First-principles data

With r2SCAN+rVV10, we obtain for the P63/mmc Ru(10-10)/P63/mmc SrAgP(10-10) interface a shortest film–substrate distance of 2.33 Å and an interfacial dipole energy of 0.807 eV.

With r2SCAN+rVV10, we obtain for Sn(100) in contact with AlF3(10−10) (remark: this method failed a lab check: a work of adhesion's change between two substrates) an ideal work of separation (W_sep) of 0.150 J/m2, a Wad (capped at 2γ_metal) of 0.148 J/m2 and a Young's contact angle of 139 °.

With r2SCAN+rVV10 with HSE06 band edges, we obtain for a P4/mmm FePd(001) contact to F-43m GaP(100), fit 2 (remark: this method failed a lab check: a barrier's change between two metals on one substrate) an n-type SBH of 1.43 eV and a p-type SBH of 0.786 eV.

With r2SCAN+rVV10, we obtain for the Fm-3m TiN(100)/I4/mmm Ca4As2O(001) interface a shortest film–substrate distance of 2.52 Å and an interfacial dipole energy of 0.231 eV.

Calculations on In0.6875Ga0.3125As/InAs0.5Sb0.5 on a (001) GaSb substrate with HSE06 with spin–orbit coupling yield a conduction band offset Ec(second layer) − Ec(first layer) of 0.282 eV, a valence band offset Ev(first layer) − Ev(second layer) of -0.371 eV, a calculated band gap Eg of the first layer of 0.163 eV and a calculated band gap Eg of the second layer of 0.0744 eV.

With a dielectric-dependent hybrid with spin–orbit coupling, we obtain for β-Al0.75In0.5Ga0.75O3/β-Ga2O3 on β-Ga2O3(−201) (remark: this method failed a lab check: barrier for holes) a valence band offset Ev(first layer) − Ev(second layer) of 0.261 eV.

Calculations on Pnma GeSe(100) deposited on R-3m CdCN2(11-20) with r2SCAN+rVV10 with HSE06 band edges yield a valence band offset Ev(film) − Ev(substrate) of 0.434 eV and a conduction band offset Ec(film) − Ec(substrate) of -1.83 eV.

Calculations on the Fm-3m VN(100)/P63/mmc Hf(10-11) interface with r2SCAN+rVV10 yield a separation work of 3.67 J/m2, a shortest film–substrate distance of 2.09 Å and a work function of the film minus that of the substrate of -0.275 eV.

With r2SCAN+rVV10, we obtain for Pmn21 TaIrTe4(001) on P63/mmc Hf(10-11) a separation work of 1.73 J/m2, a shortest film–substrate distance of 2.69 Å and a work function of the film minus that of the substrate of 0.564 eV.

With r2SCAN+rVV10, we obtain for the Pbca PdSe2(001)/C2/m Ga2O3(100) interface a separation work of 0.485 J/m2, a shortest film–substrate distance of 2.83 Å and an interfacial dipole energy of -0.325 eV.

With r²SCAN, we obtain for Re in contact with InP(110) an areal energy density of the interface of 1.10 J/m2.

With r2SCAN+rVV10, we obtain for R3m RbIO3(11-20) on I-42d CuGaS2(110) a separation work of 0.518 J/m2, a shortest film–substrate distance of 1.93 Å and an interfacial dipole energy of -1.22 eV.

With r2SCAN+rVV10, we obtain for the Pnma IrGe(001)/C2/m Gd3BiO3(001) interface (remark: this method failed a lab check: work of separation) a separation work of 1.53 J/m2.

Calculations on P-421m BaS3(100) deposited on F-43m InP(111)B with r2SCAN+rVV10 with HSE06 band edges yield a valence band offset Ev(film) − Ev(substrate) of 0.0772 eV and a conduction band offset Ec(film) − Ec(substrate) of 1.15 eV.

Calculations on CuGePSe [R3m] with r²SCAN yield a net magnetic moment μ of 0.0 Bohr magnetons per atom.

Calculations on the Pm-3m YZn(100)/P4/nmm Ba2OTe(001) interface with r2SCAN+rVV10 (remark: this method failed a lab check: work of separation) yield a separation work of 0.676 J/m2.